Calculated properties

Formula; Symmetry; System; Theory; Remark; Result; observed
trigonal Ga3P2Sb; P3m1; -; PET-OMAD-S (machine-learned potential); -; E_f -0.25 eV/atom; -
hexagonal Mg-Co-Ni compound Mg4Co3Ni5; P63/mmc; -; PBE; -; largest local magnetic moment (spin contribution) 1.430 Bohr magnetons; -
monoclinic mercury zinc telluride (HgZn3Te4); Cm; -; PBEsol; -; E_f -0.33 eV/atom; -
hexagonal zirconium tantalum niobium nitride (Zr2TaNbN4); P-6m2; (11-20) biaxial strain, ε = -0.75%; LDA+SOC; -; N(E) within ~0.2 eV of EF 0.396 states/eV per atom; -
cubic silver tungsten oxide (AgWO3); Pm-3m; -; PET-MAD-S 1.6 (machine-learned potential); -; compression modulus 243 GPa; -
tetragonal lithium iron zinc arsenide (LiFe2ZnAs2); P4mm; uniaxial [001] strain of +1%; PBE; -; frequency of the lowest Γ-point optical mode (negative values denote imaginary frequencies) 114.4 1/cm; -
orthorhombic B4Al2P5As; Pmm2; -; PBE; -; theoretical bandgap 0.00 eV; -
Rb4MnO3; P-1; -; PBE+U; -; "a-axis length 7.100 Å; b lattice parameter 7.157 Å; c-axis lattice parameter 9.799 Å"; -
rhombohedral CdFeC2O6; R-3; -; PET-OMat-S (machine-learned potential); -; compression modulus 95 GPa; -
paraelectric LiNbO3; R-3c; -; WC; -; theoretical minimum direct energy gap 2.636 eV; LiNbO3 (R3c): smallest direct gap = 3.9 eV (single crystal, 298 K, direct transition)
trigonal magnesium cadmium cobalt oxide (MgCdCoO3); P3m1; -; MACE-MPA-0 (machine-learned potential); -; atomic volume 13.7 A^3/atom; -
trigonal Ti-Ta-W compound Ti2TaW3; P3m1; (0001) biaxial strain, ε = +0.8%; rVV10; -; "N(E) within ~0.2 eV of EF 1.131 states/eV per atom; strain energy 2.237 meV/atom; mean biaxial stress (tension positive) 2.648 GPa"; -
Pt2SSe3; -; freestanding sheet; r2SCAN; doubtful; ionization potential 6.26 eV; -
Re2Al; I4/mmm; on the lattice of Au2Al; PBE; -; "N(E) within ~0.2 eV of EF 0.605 states/eV per atom; mean Fermi velocity ⟨vF⟩ 4.822 10⁵ m/s"; -
W2Mo2S3Se5; Cm; +1% biaxial strain in the (100) plane; PBE+D3(BJ); doubtful; electron effective mass m* 0.57 mₑ; -
Al2Zr2O7; C2/m; -; WC; -; theoretical minimum direct energy gap 3.567 eV; -
ferroelectric orthorhombic ZrO2; -; (001) biaxial strain, ε = -3%; r2SCAN+rVV10; -; electron effective mass m* 1.09 mₑ; -
cubic ruthenium silicide (RuSi); P213; fixed FeSi cell; r2SCAN; -; frequency of the lowest Γ-point optical mode (negative values denote imaginary frequencies) 215.2 1/cm; -
monoclinic SnGe2Si3N8; Pm; -; PBE; -; theoretical minimum direct energy gap 2.553 eV; -
monoclinic tantalum niobium vanadium oxide (Ta2NbVO10); Pm; uniaxial [001] strain of +0.75%; PBE; -; atomic volume 13.8 A^3/atom; -
hexagonal magnesium titanium oxide (Mg2Ti3O8); P63mc; fixed Mg2Zr3O8 cell; PBE; doubtful; hole effective mass (harmonic mean over directions) 6.795 mₑ; -
rhombohedral aluminum gallium sulfide (Al3GaS6); R3; uniaxial [0001] strain of +2.25%; LDA (VWN); -; theoretical minimum direct energy gap 1.689 eV; -
trigonal GeBiGa3Te7; P3m1; (0001) biaxial strain, ε = +1.5%; r2SCAN+rVV10; -; "strain energy 3.374 meV/atom; mean biaxial stress (tension positive) 1.191 GPa"; -
Cu3Au-type PdAu3; -; uniaxial [001] strain of -3%; PET-OMat-S (machine-learned potential); -; frequency of the lowest Γ-point optical mode (negative values denote imaginary frequencies) 79.47 1/cm; -
SnCd3Zn4O8; Cm; -; HSE06; -; theoretical minimum direct energy gap 2.060 eV; -
tetragonal Mn-Zn-Al compound Mn2ZnAl; P4/mmm; +2.25% shear, axes [110] and [001]; PBEsol; -; magnetic moment 1.25 Bohr magnetons per atom; -
Ti2SiGe; Pmmm; +0.5% biaxial strain in the (001) plane; rev-vdW-DF2; -; atomic volume 15.3 A^3/atom; -
tetragonal Cd5S3Se2; I-4m2; -; HSE06; -; theoretical minimum direct energy gap 1.857 eV; -
tetragonal Ag2MgGeS4; I-4; -; PBEsol; -; E_f -0.55 eV/atom; -
4H diamond (C); -; uniaxial [0001] strain of +1.6%; B3PW91; -; theoretical minimum direct energy gap 6.904 eV; unstrained C (diamond, Fd-3m): smallest direct gap = 7.3 eV (Γ25'v to Γ15c)
monoclinic Ag-Cu-Sn compound Ag2CuSn; Pm; under uniaxial strain of +1.6% in the [010] direction, other dimensions fixed; PBE; -; "average nearest-neighbor distance 2.842 Å; smallest first-neighbour distance of silver 2.794 Å; largest Ag–ligand distance in the first coordination shell 3.287 Å"; -
monoclinic Pd-Au-Cu-Sn compound PdAu4Cu3Sn4; C2/m; uniaxial [010] strain of +0.8%; PET-OMAD-S (machine-learned potential); -; "strain energy 0.278 meV/atom; uniaxial stress σ (positive in tension) 0.677 GPa"; -